Simulation summary

* Cu₂LiAsS₄ in I4̄2m, No. 121, bands: hse06, direction: fastest, kelvin: 300, field: 100, length: 50: ensemble Monte Carlo (on r2SCAN's valleys corrected by HSE06) maximum drift velocity of electrons 0.47 10⁷ cm/s, field at which electrons reach 90% of their maximum velocity 310 kV/cm, fall of the electrons' velocity between the field of its maximum and twice that field 6 %, drift velocity of electrons at 100 kV/cm 0.25 10⁷ cm/s, mean energy of electrons at 100 kV/cm 0.049 eV, mean velocity of electrons over their first 50 nm at 100 kV/cm 0.24 10⁷ cm/s